Calculations on Ir(111) with adsorbed IrH(CO) with rev-vdW-DF2 yield a shortest Ir-Ir bond length at the adsorbate/surface interface of 2.54 Å, a shortest adsorbate-to-substrate H–Ir bond distance of 1.68 Å, an intra-adsorbate Ir–C bond length of 1.84 Å, an intra-adsorbate C–O bond length of 1.16 Å and an intra-adsorbate Ir–H bond length of 1.92 Å.